Calculated properties

At the DFT-r2SCAN level, Na3AlF6 (No. 14) shows a formation energy from the elements of -3.40 eV/atom. When it is measured, the formation enthalpy is -3301.2 kJ/mol.

At the DFT-r2SCAN level, Ir3PtB4 (P63/mmc) shows a formation energy from the elements of -0.13 eV/atom.

According to DFT-r2SCAN, Li8V2O9 (No. 2) has a formation energy from the elements of -2.41 eV/atom.

At the DFT-r2SCAN level, Mn2WN4 (Fd-3m) shows a formation energy from the elements of -0.46 eV/atom.